monoclinic Zr2ON2 (C2/m), Pd-for-Zr substitution by the study of a defect (r²SCAN, against HSE06's band edges) -> energy of formation of the defect with the Fermi energy at the gap centre, in the growth limit that favours it 4.73 eV, peak emission energy Eem of the defect 0.74 eV, defect capture barrier Eb (classical) 0.14 eV